zinc beryllium sulfide (ZnBe2S3) (Imm2), temperature: 300, bands: hse06, carriers: holes, doping: 19 by AMSET (r2SCAN's bands fitted to HSE06's, with spin-orbit coupling) => μh (AMSET, 300 K) 80 cm2/V·s, second-best-axis μp at room temperature computed with AMSET 58 cm2/V·s, POP share of the total hole scattering rate at room temperature (pure crystal) 90 %, hole POP scattering rate at room temperature (undoped crystal) 32.2 per ps, AMSET carrier mobility at a p-type doping level of 10¹⁹ cm⁻³ and T = 300 K 40 cm2/V·s, σ (p = 10¹⁹ cm⁻³, 300 K, AMSET) 64 S/cm
bismuth aluminum sulfide (BiAl2S4) (P4/nnc) by hybrid DFT (HSE06) => calculated direct gap Eg^dir 3.46 eV
barium aluminum silicate (P-3c1) by DFT (PBEsol) => net magnetic moment μ 0.00 μB/atom
Ni3Be2Zn (P4/mmm) by DFT (r2SCAN) => mass per unit volume 7.46 g/cm^3, ΔE vs. competing phases 2 meV/atom, atomization energy per atom 4.23 eV atom⁻¹, DOS at the Fermi level 0.30 per eV per atom
Be2Os(CN)6 (P1) by r2SCAN, of the electrons alone, at long wavelengths => birefringence 0.243, optical index n 1.894
potassium niobium vanadium oxide (K2NbVO6) (R3m) by DFT (r2SCAN) => volume 12.5 Å^3/atom
alpha-Ca(BH4)2 (Fddd) by DFT (r2SCAN) => volume 9.5 Å^3/atom
sodium beryllium telluride (Na2BeTe2) (Ibam) by r2SCAN+rVV10 => calculated Kane energy EP of the lowest direct interband transition 0.00 eV